Computed values

Crystal  Symmetry  Case  Method  Remark  Result
Ge1 Ta1  P2_13  -  PBEsol  -  density of states within about 0.2 eV of the Fermi level 0.320 states/eV per atom
C1 Si2 W2 Y1  P4/mmm  -  HISS  -  theoretical band gap 0.00 eV
Ag4 Te4 Ti1  I-42m  -  HISS+SOC  -  volume 29.8 Å³ per atom
Cl6 Cs1 Sb1  R-3  +2.4% biaxial strain parallel to (0001)  PBEsol  -  lowest optical phonon at the zone centre (negative if imaginary) 27.18 cm⁻¹; mean electronic relative permittivity 3.010; long-wavelength refractive index (mean over directions) 1.735; birefringence (extraordinary less ordinary index) 0.050
Cr3 N2  R-3m  -2.4% uniaxial deformation along [1-100], cell otherwise fixed  MACE-MPA-0 (machine-learned potential)  without LO-TO splitting  highest zone-center phonon 483 cm⁻¹
Cd1 Ga1 Ni2  P4/mmm  -  r2SCAN+rVV10  -  volume 13.1 Å³ per atom
Al1 Au1 Hf1  F-43m  -  SCAN  -  electron effective mass 0.36 electron masses
LuTi2InC  P4/mmm  -  PBEsol  -  lowest optical phonon at the zone centre (negative if imaginary) 101.6 cm⁻¹